DFT-r2SCAN gives CeSeCl (space group P4/nmm) a ΔEf of -2.34 eV per atom.
OFR2 gives Co2Ag intermetallic (space group I4/mmm) (remark: doubtful: it includes the strain energy of another functional's geometry) a ΔEf of 0.28 eV per atom.
DFT-PBEsol predicts that CaPt2Sb2 (calcium platinum antimonide) (space group P4/nmm) has a ΔEf of -0.70 eV per atom.
PET-OMat-S+D3(BJ) (machine-learned potential) gives ordered TlAlPSb0.5As0.5 (space group Pm) (2/2 superlattice) a ΔEf of -0.01 eV per atom.
In the lab, WS2 (P63/mmc) shows a formation enthalpy of -259.41 kJ/mol (298 K). rev-vdW-DF2 predicts that WS2 (tungsten sulfide) (space group R-3m) has a ΔEf of -0.68 eV per atom.
SevenNet-0 (machine-learned potential) gives NiAgIn4 (space group P4/nbm) (1 + 1 superlattice) (remark: doubtful: it relaxed to a cell whose proportions differ from the given one's by over 8%) a ΔEf of -0.08 eV per atom.
SevenNet-0 (machine-learned potential) predicts that ZrTa3AlSn intermetallic (space group Aem2) (1/1 superlattice) has a ΔEf of -0.03 eV per atom.
PET-OMat-S (machine-learned potential) gives CsKTl2Pb2 (space group P4mm) a ΔEf of -0.15 eV per atom.